Compound  Symmetry  Case  Functional  Remark  Result
TiSnS4  #164  +0.8% equibiaxial strain in (0001)  LDA  -  lowest zone-centre optic mode frequency (negative when imaginary) 31.77 1/cm
Au3In4Sn2  #164  uniaxial strain ∥ [0001]: +1.5%  r2SCAN  -  cell volume per atom 24.3 Å3/atom
α-LiAlO2  R-3m  +0.5% uniaxial strain along [0001]  PET-OMat-S (machine-learned potential)  without LO-TO splitting  maximum zone-center phonon frequency (no LO-TO splitting) 698 1/cm
LaYMn2O6  #164  -  HSE06  -  magnetic moment per atom 0.80 Bohr magnetons per atom